DFT results

[r²SCAN+rVV10] Li₂SrSiTe₂Se₂ in Fmm2, #42: magnetic moment = 0.00 μB/atom